Computed values

Within r2SCAN, Sc2IrO6 (space group #162) (remark: the magnetic order is undecided) is found to have a magnetic moment of 0.00 μB/atom.